{"formula": "Nb5HfN6", "sg": "P-6m2", "case": "+2.4% axial strain in the [11-20] direction", "xc": "LDA", "density of states within about 0.4 eV of the Fermi level [states/eV per atom]": 0.256}
{"formula": "TiPbO3", "sg": "Amm2", "case": "under biaxial strain of -2% in the (001) plane", "xc": "GGA-PBE", "lattice constant a [Å]": 3.830, "lattice constant b [Å]": 5.578, "lattice constant c [Å]": 5.939, "density [g/cm³]": 7.934, "mean distance to the nearest neighbour [Å]": 1.981, "shortest distance from Ti to its first shell of neighbours [Å]": 1.827, "measured": "unstrained TiPbO3 (P4mm): density 7.9 g/cm³ (single crystal)"}